Computed values

interstitial C at a Σ5 (210)[001] symmetric tilt grain boundary in C1-structured NiSi2, areal solute density 1/1.30 nm⁻²
functional: r2SCAN
remark: not checked against measurements; the cut leaves faces that lie above the crystal's plain ones
Rice-Wang strengthening energy per solute atom (positive = strengthening, negative = embrittling), solute in its most stable site on either fracture surface: 0.38 eV
segregation-induced change in ideal work of fracture per unit area, solute at its most stable site on either fracture surface: 0.05 J m-2
E(solute at its most stable site on either fracture surface) − E(solute on an interstitial site in bulk NiSi2): -2.51 eV

interstitial B at the coincidence interface of C54 TiSi2(001) with Ta-terminated WC-type TaN(0001), solute coverage of one atom per 1.38 nm², surface unit cells matched 7:19, relative rotation 4.2°, -1.2% and -1.8% strain on TaN, a < b < c setting
functional: PBEsol
remark: the same calculation in r2SCAN missed its lab check; an idealized interface, with no sites tried inside the TaN; the conductor would break within itself first
effect of solute on work of separation, per solute atom, Rice-Wang (positive = cohesion-enhancing, negative = embrittling), TiSi2-side fracture surface carrying the solute: 0.19 eV

Σ5 (310)[001] symmetric tilt coincidence-site-lattice boundary in CsCl-type RhAl with Cl occupying the Al site, areal solute density 1/0.84 nm⁻²
functional: RPBE
remark: not checked against measurements
Rice-Wang strengthening energy per solute atom (positive = strengthening, negative = embrittling), solute in its most stable site on either fracture surface: -3.42 eV

Ru at a Σ = 5 (001) twist boundary in bcc Mo, areal solute density 1/0.99 nm⁻²
functional: PBEsol
remark: only its sign in r2SCAN was checked against measurements
change in Griffith work of interfacial separation per solute atom (Rice-Wang, negative if embrittling), solute kept at the site where cleavage finds it: 0.38 eV

B at the coincidence interface of Mo(001) with TiN(001), one solute atom per 0.79 nm², matched at 8:9 surface cells, rotated by 45°, TiN strained by -0.7% and -0.7%
functional: r2SCAN
remark: this method missed its lab check; an idealized interface, with no sites tried inside the TiN
ΔW_sep per solute atom (Rice-Wang), solute on the Mo fracture surface, negative for embrittlement: -0.40 eV
work of separation with solute minus that without, per area (solute on the Mo side of the fracture): -0.08 J m-2

Mo substituting for Al at the Σ3 (112)[1-10] symmetric tilt grain boundary in RuAl with the CsCl structure, areal solute density 1/0.87 nm⁻²
functional: r2SCAN
remark: not checked against measurements; the host has moments that may be an artifact
Rice-Wang strengthening energy per solute atom (positive = strengthening, negative = embrittling), solute in its most stable site on either fracture surface: 0.46 eV
segregation-induced change in ideal work of fracture per unit area, solute at its most stable site on either fracture surface: 0.08 J m-2
ΔE_seg,surf vs substitutional site in bulk RuAl, most stable site on either fracture surface, negative if bound: 0.02 eV

S solute at the Σ13 (431)/[-111] symmetrical tilt grain boundary of fcc Cu, areal solute density 1/0.98 nm⁻²
functional: PBEsol
remark: only its sign in r2SCAN was checked against measurements
change in Griffith work of interfacial separation per solute atom (Rice-Wang, negative if embrittling), solute kept at the site where cleavage finds it: -1.37 eV

Pd at the Cu(111)/TaN(0001) coincidence interface with N-terminated WC-type TaN, areal solute density 1/0.66 nm⁻², commensurate 4:3 surface cells, θ = 30°, ε(TaN) = -0.6%, -0.6%
functional: r2SCAN
remark: this method missed its lab check; an idealized interface, with no sites tried inside the TaN; the fracture surfaces are metastable
ΔW_sep per solute atom (Rice-Wang), solute on the Cu fracture surface, negative for embrittlement: -0.16 eV
work of separation with solute minus that without, per area (solute on the Cu side of the fracture): -0.04 J m-2

hcp-Ru STGB (10-12)[1-210] with Ni solute, areal solute density 1/0.69 nm⁻²
functional: PBEsol
remark: only its sign in r2SCAN was checked against measurements
change in Griffith work of interfacial separation per solute atom (Rice-Wang, negative if embrittling), solute kept at the site where cleavage finds it: 0.11 eV

Mn at the coincidence interface of Cu(111) with W(110), one solute atom per 1.11 nm², matched at 10:8 surface cells, rotated by 5.3°, W strained by -0.3% and -2.3%
functional: RPBE
remark: the same calculation in r2SCAN missed its lab check; an idealized interface, with no sites tried inside the W; the conductor would break within itself first
ΔW_sep per solute atom (Rice-Wang), solute on the Cu fracture surface, negative for embrittlement: 0.28 eV

interstitial N at the Σ9 (221)[1-10] symmetric tilt grain boundary in CsCl-type NiAl, areal solute density 1/0.74 nm⁻²
functional: RPBE
remark: not checked against measurements; the cut leaves faces that lie above the crystal's plain ones
change in Griffith work of interfacial separation per solute atom (Rice-Wang, negative if embrittling), solute kept at the site where cleavage finds it: -0.18 eV

C11b WSi2 with P substituted on Si sites at the (114)[1-10] symmetric tilt grain boundary, areal solute density 1/0.82 nm⁻²
functional: r2SCAN
remark: not checked against measurements
Rice-Wang strengthening energy per solute atom (positive = strengthening, negative = embrittling), solute in its most stable site on either fracture surface: -0.82 eV
segregation-induced change in ideal work of fracture per unit area, solute at its most stable site on either fracture surface: -0.16 J m-2
ΔE_seg,surf vs substitutional site in bulk WSi2, most stable site on either fracture surface, negative if bound: -1.48 eV

B segregant at the Ti-terminated Ru(0001)/TiN(111) coincidence interface, areal solute density 1/1.01 nm⁻², commensurate 16:13 surface cells, θ = 13.9°, ε(TiN) = 0.3%, 0.3%
functional: RPBE
remark: the same calculation in r2SCAN missed its lab check; an idealized interface, with no sites tried inside the TiN; the conductor would break within itself first
effect of solute on work of separation, per solute atom, Rice-Wang (positive = cohesion-enhancing, negative = embrittling), TiN-side fracture surface carrying the solute: 0.83 eV

P-for-Al substitution at the coincidence-type interphase boundary between (111)-oriented Al3Sc and (0001)-oriented Ti, solute coverage 1 atom per 0.87 nm², 1:4 coincidence cell, 0° rotation, Ti strained -1.6% and -1.6%
functional: RPBE
remark: the same calculation in r2SCAN missed its lab check; an idealized interface, with no sites tried inside the Ti; a lower structure may exist; a lower, rearranged form isn't counted; the conductor would break within itself first
effect of solute on work of separation, per solute atom, Rice-Wang (positive = cohesion-enhancing, negative = embrittling), Al3Sc-side fracture surface carrying the solute: -0.22 eV

interstitial C at the tetragonal MoSi2(110)/Si-terminated 3C-SiC(111) coincidence interface, areal solute density 1/0.71 nm⁻², commensurate 4:9 surface cells, θ = 0.1°, ε(SiC) = -2%, -2.3%
functional: RPBE
remark: the same calculation in r2SCAN missed its lab check; an idealized interface, with no sites tried inside the SiC
effect of solute on work of separation, per solute atom, Rice-Wang (positive = cohesion-enhancing, negative = embrittling), MoSi2-side fracture surface carrying the solute: 0.33 eV

Ta at the coincidence interface of Cu(111) with β-Si3N4(0001), one solute atom per 0.50 nm², matched at 9:1 surface cells, rotated by 0°, Si3N4 strained by -0.3% and -0.3%
functional: RPBE
remark: the same calculation in r2SCAN missed its lab check; an idealized interface, with no sites tried inside the Si3N4; the fracture surfaces are metastable; the conductor would break within itself first; includes a transfer of charge that parted faces wouldn't have
effect of solute on work of separation, per solute atom, Rice-Wang (positive = cohesion-enhancing, negative = embrittling), Si3N4-side fracture surface carrying the solute: -0.63 eV

substitutional P on Al sites at the NiAl(110)/3C-SiC(111) interface (Si-terminated SiC), areal solute density 1/1.16 nm⁻², commensurate 10:14 surface cells, θ = 10.9°, ε(SiC) = 1.4%, -0.6%
functional: r2SCAN
remark: this method missed its lab check; an idealized interface, with no sites tried inside the SiC
effect of solute on work of separation, per solute atom, Rice-Wang (positive = cohesion-enhancing, negative = embrittling), NiAl-side fracture surface carrying the solute: 0.14 eV
change in ideal work of separation per unit area on solute segregation, solute remaining on the NiAl surface: 0.02 J m-2

interstitial C at the coincidence interface of tetragonal MoSi2(110) with Ti-terminated TiN(111), one solute atom per 0.71 nm², matched at 4:9 surface cells, rotated by 0.1°, TiN strained by 0.9% and 0.6%
functional: PBEsol
remark: the same calculation in r2SCAN missed its lab check; an idealized interface, with no sites tried inside the TiN; the conductor would break within itself first
effect of solute on work of separation, per solute atom, Rice-Wang (positive = cohesion-enhancing, negative = embrittling), MoSi2-side fracture surface carrying the solute: -0.34 eV

S substituting for Si at the coincidence interface of Pnma NiSi(010) with Ta-terminated WC-type TaN(0001), one solute atom per 1.42 nm², matched at 5:19 surface cells, rotated by 7.4°, TaN strained by 3.5% and -3%
functional: r2SCAN
remark: this method missed its lab check; an idealized interface, with no sites tried inside the TaN; the fracture surfaces are metastable; the host has moments that may be an artifact; the conductor would break within itself first
effect of solute on work of separation, per solute atom, Rice-Wang (positive = cohesion-enhancing, negative = embrittling), TaN-side fracture surface carrying the solute: -2.59 eV
change in ideal work of separation per unit area on solute segregation, solute remaining on the TaN surface: -0.29 J m-2

F at the coincidence interface of Mo(110) with N-terminated WC-type TaN(0001), one solute atom per 1.05 nm², matched at 15:14 surface cells, rotated by 0.4°, TaN strained by 1.4% and -0.7%
functional: r2SCAN
remark: this method missed its lab check; an idealized interface, with no sites tried inside the TaN; the fracture surfaces are metastable; the host has moments that may be an artifact
effect of solute on work of separation, per solute atom, Rice-Wang (positive = cohesion-enhancing, negative = embrittling), TaN-side fracture surface carrying the solute: -4.52 eV
change in ideal work of separation per unit area on solute segregation, solute remaining on the TaN surface: -0.69 J m-2

N at the coincidence interface of Ru(0001) with N-terminated wurtzite AlN(000-1), one solute atom per 0.76 nm², matched at 4:3 surface cells, rotated by 30°, AlN strained by 0.5% and 0.5%
functional: r2SCAN
remark: this method missed its lab check; an idealized interface, with no sites tried inside the AlN
ΔW_sep per solute atom (Rice-Wang), solute on the Ru fracture surface, negative for embrittlement: -2.48 eV
work of separation with solute minus that without, per area (solute on the Ru side of the fracture): -0.52 J m-2

Σ5 (310)[001] symmetric tilt coincidence-site-lattice boundary in CsCl-type IrAl with Ru occupying the Al site, areal solute density 1/0.85 nm⁻²
functional: r2SCAN
remark: not checked against measurements
Rice-Wang strengthening energy per solute atom (positive = strengthening, negative = embrittling), solute in its most stable site on either fracture surface: 0.80 eV
segregation-induced change in ideal work of fracture per unit area, solute at its most stable site on either fracture surface: 0.15 J m-2
ΔE_seg,surf vs substitutional site in bulk IrAl, most stable site on either fracture surface, negative if bound: -0.83 eV

S solute at the fcc Rh Σ5 (001) twist grain boundary, areal solute density 1/0.72 nm⁻²
functional: RPBE
remark: only its sign in r2SCAN was checked against measurements
Rice-Wang strengthening energy per solute atom (positive = strengthening, negative = embrittling), solute in its most stable site on either fracture surface: -2.57 eV

N at the Σ9 (221)[1-10] symmetric tilt grain boundary in fcc Ir, one solute atom per 0.89 nm²
functional: RPBE
remark: only its sign in r2SCAN was checked against measurements
Rice-Wang strengthening energy per solute atom (positive = strengthening, negative = embrittling), solute in its most stable site on either fracture surface: -2.40 eV